Experimentally, unstrained ZnF2 (P42/mnm) has a band gap of 7.0 eV. rutile zinc difluoride (biaxially strained by +1.6% in the (001) plane) was studied in GGA-PBEsol, where its calculated band-gap energy equals 3.4 eV.